Computed values

compound & case & method & remark & result \\
\hline
substitutional Co_Si at the coincidence-site interface of C54-structure TiSi2(001) with TiN(111) terminated by Ti & one solute per 1.38 nm² of interface, 7:19 surface-cell match, rotation angle 4.2°, TiN under -3.1% and -3.6% in-plane strain, a shortest, c longest & DFT (r2SCAN) & not checked against measurements; an idealized interface, with no sites tried inside the TiN; may depend strongly on the coverage; the host has moments that may be an artifact; the interface was relaxed in a higher electronic state; the conductor would break within itself first & bulk-to-surface segregation energy (substitutional in TiSi2 to the TiN fracture face, negative when the surface is preferred) -0.28 eV \\
manganese substituted on a Si site at the CSL interface between C54-type TiSi2(001) and Ta-terminated WC-type TaN(0001) & one solute per 1.38 nm² of interface, 7:19 surface-cell match, rotation angle 4.2°, TaN under -1.2% and -1.8% in-plane strain, a shortest, c longest & DFT (r2SCAN) & not checked against measurements; an idealized interface, with no sites tried inside the TaN; may depend strongly on the coverage; the host has moments that may be an artifact; the conductor would break within itself first & bulk-to-surface segregation energy (substitutional in TiSi2 to the TaN fracture face, negative when the surface is preferred) -0.98 eV \\